First-principles data

With TASK, we obtain for silver incorporated on the copper sublattice (Ag$_{\mathrm{Cu}}$) in Pt$_7$Cu in Fm$\bar{3}$m (substituted fraction x = 1/4) a N(E) within ~0.4 eV of E$_F$ of 1.073 states/eV per atom.
Calculations on SrCo3Rh2P2 in Cm with DFT-HSE06 yield a N(E) within ~0.4 eV of E$_F$ of 0.396 states/eV per atom and an enthalpy of mixing ΔH$_{mix}$ from the Immm end members SrRh$_5$P$_2$ and SrCo$_5$P$_2$ of -1.877 meV atom⁻¹.
Calculations on LaCeInGe$_2$ in Cmmm with DFT-HSE06 yield a N(E) within ~0.4 eV of E$_F$ of 0.397 states/eV per atom, a spin polarisation in the vicinity of the Fermi level of -0.39 % and a max. atomic spin moment m$_s$ of 0.988 μB.
Calculations on Pt substituting for Au (site 2 of 3) in Au6Si in P4/mmm (1 in 24) with HISS yield a N(E) within ~0.4 eV of E$_F$ of 0.271 states/eV per atom.
Calculations on Hf$_6$RuGa$_2$ in P$\bar{6}$2m with SCAN yield a N(E) within ~0.4 eV of E$_F$ of 0.931 states/eV per atom.
With r2SCAN+SOC, we obtain for neutral molybdenum on the platinum site (Mo$_{\mathrm{Pt}}$) in Mo$_2$RhPt in P4/mmm (periodic cell with 32 atoms) a N(E) within ~0.4 eV of E$_F$ of 0.680 states/eV per atom.
With HISS, we obtain for a neutral strontium vacancy (V$_{\mathrm{Sr}}$) in SrPtAl$_2$ in R$\bar{3}$m (periodic cell with 32 atoms) a N(E) within ~0.4 eV of E$_F$ of 0.353 states/eV per atom.
With BEEF-vdW, we obtain for Pd$_{13}$Te$_3$ in Fd$\bar{3}$m a N(E) within ~0.4 eV of E$_F$ of 0.612 states/eV per atom.
Calculations on a neutral aluminum vacancy (V$_{\mathrm{Al}}$) in ScAgCuAl in F$\bar{4}$3m (periodic cell with 32 atoms) with DFT-r2SCAN yield a N(E) within ~0.4 eV of E$_F$ of 0.399 states/eV per atom.
With v2-sregTM, we obtain for a neutral oxygen vacancy (V$_{\mathrm{O}}$) (site 6 of 8) in HfNbTi$_2$O$_8$ in Pmm2 (periodic cell with 24 atoms) a N(E) within ~0.4 eV of E$_F$ of 0.409 states/eV per atom.
With DFT-PBEsol, we obtain for gold incorporated on the magnesium sublattice (Au$_{\mathrm{Mg}}$) (14-fold site) in Mg$_3$Ag$_4$Al in I4/mmm (doped with 6.67% gold) a N(E) within ~0.4 eV of E$_F$ of 0.247 states/eV per atom.
With DFT-HSE06, we obtain for zinc incorporated on the gallium sublattice (Zn$_{\mathrm{Ga}}$) (site 2 of 3) in La$_2$NiGa$_8$ in Cmmm (substituted fraction x = 1/24) a N(E) within ~0.4 eV of E$_F$ of 0.319 states/eV per atom.
With SOGGA, we obtain for Sc$_4$Ru$_3$Rh in Fmmm a N(E) within ~0.4 eV of E$_F$ of 0.758 states/eV per atom.
With SCAN+rVV10, we obtain for a neutral Ag vacancy in Pd2Ag2Al in I4/mmm (25-atom cell) a N(E) within ~0.4 eV of E$_F$ of 0.246 states/eV per atom.
Calculations on Ti$_2$TaNbCo$_{12}$ in P4/mmm with DFT-r2SCAN yield a N(E) within ~0.4 eV of E$_F$ of 0.994 states/eV per atom.
With WC, we obtain for B2 CoAl a N(E) within ~0.4 eV of E$_F$ of 0.513 states/eV per atom.
Calculations on indium incorporated on the zinc sublattice (In$_{\mathrm{Zn}}$) (next to 8 Ni) in ZrNi$_3$Zn$_2$ in P$\bar{3}$m1 (doped with 25% indium) with WC yield a N(E) within ~0.4 eV of E$_F$ of 0.632 states/eV per atom.
Calculations on Hf4SSe6Te in P3m1 with HSE03 yield a N(E) within ~0.4 eV of E$_F$ of 0.111 states/eV per atom.
With DFT-PBEsol, we obtain for Si$_7$C in Pm a N(E) within ~0.4 eV of E$_F$ of 0.119 states/eV per atom.
With r2SCAN+rVV10, we obtain for a neutral gold vacancy (V$_{\mathrm{Au}}$) in Pd$_2$Au$_3$AgIn$_3$ in P$\bar{6}$2m (periodic cell with 27 atoms) a N(E) within ~0.4 eV of E$_F$ of 0.345 states/eV per atom.
With HISS, we obtain for lead incorporated on the indium sublattice (Pb$_{\mathrm{In}}$) in La$_2$InBi$_5$ in Cmmm (substituted fraction x = 1/4) a N(E) within ~0.4 eV of E$_F$ of 0.455 states/eV per atom.
With DFT-PBEsol, we obtain for neutral indium on the yttrium site (In$_{\mathrm{Y}}$) in YCoIn$_5$ in P4/mmm (periodic cell with 28 atoms) a N(E) within ~0.4 eV of E$_F$ of 0.467 states/eV per atom.
Calculations on aluminum incorporated on the gallium sublattice (Al$_{\mathrm{Ga}}$) in Zr$_5$Co$_2$Ga in I4/mcm (substituted fraction x = 1/4) with r2SCAN+rVV10 yield a N(E) within ~0.4 eV of E$_F$ of 1.003 states/eV per atom.
With optB88-vdW, we obtain for P substituting for S (site 7 of 10) in Ta3NbMoS10 in Cm (1 in 30) (remark: doubtful: the average over energy may be far from the value at the Fermi level itself, and can even change the other way) a N(E) within ~0.4 eV of E$_F$ of 0.548 states/eV per atom.
Calculations on Hf8NiGe3 in P422 with DFT-PBEsol (remark: doubtful) yield a N(E) within ~0.4 eV of E$_F$ of 0.794 states/eV per atom.
With DFT-PBEsol, we obtain for Sc$_6$Zn$_5$Si in Cmmm a N(E) within ~0.4 eV of E$_F$ of 0.726 states/eV per atom.
With DFT (LDA), we obtain for Cr substituting for Mn in MnCo2Ge in Fm-3m (12.5% Cr) a N(E) within ~0.4 eV of E$_F$ of 0.554 states/eV per atom, a spin polarisation in the vicinity of the Fermi level of 31.28 %, a cell spin magnetic moment of 38.99 μB and a max. atomic spin moment m$_s$ of 2.914 μB.
Calculations on neutral nitrogen on the arsenic site (N$_{\mathrm{As}}$) in B$_3$NPAs in Cm (periodic cell with 24 atoms) with WC yield a N(E) within ~0.4 eV of E$_F$ of 0.082 states/eV per atom.
With DFT-r2SCAN, we obtain for a neutral Sr vacancy (site 1 of 3) in Sr5Tl3 in Fmmm (32-atom cell) a N(E) within ~0.4 eV of E$_F$ of 1.008 states/eV per atom.
With HSEsol, we obtain for AgSn$_4$Sb$_5$ in I4/mmm a N(E) within ~0.4 eV of E$_F$ of 0.401 states/eV per atom.
With optB88-vdW, we obtain for a neutral lanthanum vacancy (V$_{\mathrm{La}}$) in LaAg$_6$Al$_2$ in P4/mmm (periodic cell with 36 atoms) a N(E) within ~0.4 eV of E$_F$ of 0.426 states/eV per atom.
With DFT-r2SCAN, we obtain for cerium incorporated on the niobium sublattice (Ce$_{\mathrm{Nb}}$) (4-fold site) in tetragonal Nb$_4$N$_3$ (doped with 25% cerium) a N(E) within ~0.4 eV of E$_F$ of 0.804 states/eV per atom.